Calculated properties

With r²SCAN, we obtain for a neutral interstitial Ar atom (Ar$_{i}$) in Cu$_{4}$PdSb$_{3}$Sr$_{2}$ (space group P$\bar{4}$m2, #115) (30-atom simulation cell) an average DOS within approximately ±0.4 eV of the Fermi level of 0.259 states/eV per atom.
With HSE06, we obtain for a S dopant on an O site (SO) in AuOP$_{2}$Y$_{2}$ (space group C2/m, #12) (substituted fraction x = 1/6) (remark: doubtful: the average over energy may be far from the value at the Fermi level itself, and can even change the other way) an average DOS within approximately ±0.4 eV of the Fermi level of 0.035 states/eV per atom.
Calculations on Bi$_{2}$SnY$_{4}$ (space group I$\bar{4}$2d, #122) with PBEsol yield an average DOS within approximately ±0.4 eV of the Fermi level of 0.857 states/eV per atom.
Calculations on NiSi$_{3}$Zr$_{2}$ (space group Fmmm, #69) with HSE06 yield an average DOS within approximately ±0.4 eV of the Fermi level of 0.204 states/eV per atom.
With WC, we obtain for LaY2AlC (space group P2/m) an average DOS within approximately ±0.4 eV of the Fermi level of 0.612 states/eV per atom.
Calculations on a Ca dopant on a Mg site (CaMg) in Cu$_{4}$La$_{2}$MgSi$_{3}$ (space group P$\bar{4}$m2, #115) (substituted fraction x = 1/4) with BEEF-vdW yield an average DOS within approximately ±0.4 eV of the Fermi level of 0.450 states/eV per atom.
Calculations on a neutral B interstitial in ZrTa2C3 (space group Immm) (30-atom cell) with PBEsol yield an average DOS within approximately ±0.4 eV of the Fermi level of 0.263 states/eV per atom.
Calculations on ScZn$_{2}$ (space group P6$_{3}$/mmc, #194) with HSE06 yield an average DOS within approximately ±0.4 eV of the Fermi level of 0.564 states/eV per atom.
With SOGGA11, we obtain for the neutral W vacancy (next to 6 Te) in S₅Te₃V₂W₂ (space group P3m1) (supercell of 36 atoms) (remark: doubtful) an average DOS within approximately ±0.4 eV of the Fermi level of 0.500 states/eV per atom, a spin polarisation near the Fermi level of -2.11 %, a net μ$_{spin}$ per cell of 0.335 Bohr magnetons and a largest local magnetic moment (spin contribution) of 0.745 Bohr magnetons.
Calculations on neutral antisite In on the Ag sublattice (InAg) in AgIn$_{3}$Zr$_{5}$ (space group P6$_{3}$/mcm, #193) (36-atom simulation cell) with r²SCAN+SOC yield an average DOS within approximately ±0.4 eV of the Fermi level of 0.847 states/eV per atom.
With r²SCAN, we obtain for a neutral Ge vacancy defect (VGe) in AuBaGe$_{2}$In (space group I4mm, #107) (25-atom simulation cell) an average DOS within approximately ±0.4 eV of the Fermi level of 0.393 states/eV per atom.
Calculations on neutral antisite Al on the Y sublattice (AlY) in Al$_{3}$IrPd$_{2}$Y$_{3}$ (space group P31m, #157) (27-atom simulation cell) with r²SCAN yield an average DOS within approximately ±0.4 eV of the Fermi level of 0.608 states/eV per atom.
With HSE06, we obtain for IrN$_{3}$Sr$_{3}$ (space group P6$_{3}$/m, #176) (remark: doubtful: the average over energy may be far from the value at the Fermi level itself, and can even change the other way) an average DOS within approximately ±0.4 eV of the Fermi level of 0.226 states/eV per atom.
Calculations on La5Sn3O (space group Fmmm) with r²SCAN+rVV10 yield an average DOS within approximately ±0.4 eV of the Fermi level of 0.732 states/eV per atom.
With HSEsol, we obtain for ordered TiTa$_{0.75}$Nb$_{0.25}$C$_{2}$ (space group C2/m, #12) an average DOS within approximately ±0.4 eV of the Fermi level of 0.239 states/eV per atom.
With mBEEF, we obtain for a neutral Te vacancy defect (VTe) (site 2 of 3) in GaTe$_{5}$Y$_{6}$ (space group C2/m, #12) (36-atom simulation cell) an average DOS within approximately ±0.4 eV of the Fermi level of 0.453 states/eV per atom.